Formula; Symmetry; Case; Theory; Remark; Electron band mass [m_0]; experiment
YAlN2; P3m1; -; AM05; -; 0.31; -
Cd₂PbS₃; Cc; Cc ordering; mBJ; -; 0.87; -
Sn₃SiO₈; P2/m; -; GLLB-SC; -; 0.29; -
Sb₂Se₂Te; -; 2D slab, +0.75% in-plane uniaxial strain perpendicular to the shortest lattice vector; PBE; -; 0.10; -
Zn6S5Se; P3m1; -; PBE+rVV10L; -; 0.15; -
6H-silicon carbide; P6₃mc; -1.6% equibiaxial strain in (0001); GFN1-xTB (tight binding); -; 0.61; unstrained SiC (6H, P63mc): electron mass 0.69 m_e
AlGa₂N₃; Cc; -1% equibiaxial strain in (001); vdW-DF-cx; -; 0.21; -
Zr₂SrBaO₆; P4/mmm; -; PBE; -; 0.49; -
SnPbHf2O6; Amm2; -; vdW-DF; -; 0.37; -
SnSiC₂; P-4m2; -; LDA; -; 0.30; -
cadmium metagermanate; R-3c; +1% equibiaxial strain in (0001); WC; -; 0.17; -
BeCd3Zn2S6; P3m1; -; PBEsol; -; 0.17; -
La2BiAl3O9; Cmmm; -; PBEsol; -; 0.67; -
AlGa₃SbPAs₂; Pm; -; PBEsol; doubtful; 0.15; -
AgLi₂Cl₃; Immm; -; r²SCAN+D3(BJ); -; 0.46; -
In₃AlO₆; Pm; -; PBEsol; -; 0.16; -